Computed values

With r²SCAN, we obtain for Ti2AlN MAX phase a r2SCAN electron-phonon resistivity at 300 K in the lowest-resistivity direction of 16.02 μΩ cm.
With rev-vdW-DF2, we obtain for Ag2WSe4 (I-42m, #121) a formation energy from the elements of -0.16 eV atom⁻¹.
With r2SCAN+rVV10, we obtain for Ca11Sb10 (I4/mmm, #139) a magnetization M of 0.00 μB/atom.
With r2SCAN+rVV10, we obtain for ZrNiGa (P-62m, #189) a current spin polarization P (majority minus minority) of 0.0 %, an rms Fermi velocity of 4.17 10⁵ m/s, a lowest Drude plasma frequency in any crystal direction of 0.90 eV, a ρλ product of 25.0 10⁻¹⁶ Ω m², a ρ × λ (best axis) of 9.0 10⁻¹⁶ Ω m² and a resistivity–mean free path product along the least favorable axis of 225.4 10⁻¹⁶ Ω m².